Simulation summary

When Na3B7O12 (No. 2) is calculated with DFT (r2SCAN), the B 2p PDOS per atom integrated over occupied states is 1.1, the occupied B 2p band center relative to the valence band maximum is -5.23 eV, the O 2p PDOS per atom integrated over occupied states is 4.9 and the occupied O 2p band center relative to the valence band maximum is -3.17 eV.